According to r2SCAN+rVV10, Mg5MnPt6 (space group Immm) (remark: not the ground state) has a D(E) averaged from about 0.4 eV below to about 0.4 eV above EF of 0.229 states/eV per atom, an electron spin polarization in an energy window around EF of -7.26 % and a largest local spin magnetic moment μ_spin of 4.204 μ_B. According to revTPSS, SbSe2 (space group Pa-3) has a D(E) averaged from about 0.4 eV below to about 0.4 eV above EF of 0.817 states/eV per atom. At the GGA-PBEsol level, La6CuAgAl6Si4 (space group P-62m) shows a D(E) averaged from about 0.4 eV below to about 0.4 eV above EF of 0.477 states/eV per atom. At the optB88-vdW level, FeTi2S4 (space group Fd-3m) (at 2 GPa) shows a D(E) averaged from about 0.4 eV below to about 0.4 eV above EF of 0.917 states/eV per atom and a largest local spin magnetic moment μ_spin of 2.696 μ_B. According to HSE, NiPdIn2 (space group Pmm2) (-0.5% biaxial strain in the (001) plane) has a D(E) averaged from about 0.4 eV below to about 0.4 eV above EF of 0.284 states/eV per atom, an energy relative to the unstrained structure of 0.435 meV/atom and an average in-plane stress (tensile positive) of -0.952 GPa. At the DFT-LDA level, FeRuO4 (space group Imm2) shows a D(E) averaged from about 0.4 eV below to about 0.4 eV above EF of 0.708 states/eV per atom and a largest local spin magnetic moment μ_spin of 1.210 μ_B. According to r²SCAN, RhIn3 (space group P4_2/mnm) (at 4 GPa) has a D(E) averaged from about 0.4 eV below to about 0.4 eV above EF of 0.268 states/eV per atom. According to HSE, CuGe2SSe2 (space group P3m1) has a D(E) averaged from about 0.4 eV below to about 0.4 eV above EF of 0.290 states/eV per atom.